crystal  symmetry  functional  computed band gap [eV]
Cs<sub>2</sub>Li<sub>3</sub>GaO<sub>4</sub>  Ibam, no. 72  GW (G₀W₀@r2SCAN)  6.6
C<sub>12</sub>H<sub>16</sub>MgO<sub>8</sub>  P2<sub>1</sub>/c, no. 14  HSE06  4.6